amorphous InGaZnO₄ generated with a cooling rate of 270 K/ps, O atom (bonded to 1 In and 3 Zn at 1.97 to 2.20 Å), defect-free, quenched sample 4 / r²SCAN with semicore states (remark: such values missed their lab check; a learned potential made the glass) / electric quadrupole coupling constant C_Q of the O-17 nucleus: 2.21 MHz